{"formula": "Pb1 Se2 Sn2 Te1(112̄0)", "sg": "P3m1, trigonal", "case": "6.5 Å film", "xc": "HSE06", "average nearest-neighbour interatomic distance [angstrom]": 2.746, "film thickness t from the outermost nuclear positions [angstrom]": 4.497, "shortest interatomic distance d_min [angstrom]": 2.523}
{"formula": "Nb2 Pd1(100)", "sg": "I4/mcm, tetragonal", "case": "9.5 Å film", "xc": "r2SCAN", "average nearest-neighbour interatomic distance [angstrom]": 2.582, "film thickness t from the outermost nuclear positions [angstrom]": 7.159, "shortest interatomic distance d_min [angstrom]": 2.490}
{"formula": "Ag1 La1 Mg1 Y1(110)", "sg": "P4mm, tetragonal", "case": "10.6 Å film", "xc": "r2SCAN", "average nearest-neighbour interatomic distance [angstrom]": 3.115, "film thickness t from the outermost nuclear positions [angstrom]": 8.172, "shortest interatomic distance d_min [angstrom]": 2.986}
{"formula": "Co1 Ti1(100)", "sg": "Pnma, orthorhombic", "case": "13.0 Å film", "xc": "r2SCAN", "average nearest-neighbour interatomic distance [angstrom]": 2.376, "film thickness t from the outermost nuclear positions [angstrom]": 12.05, "shortest interatomic distance d_min [angstrom]": 2.363}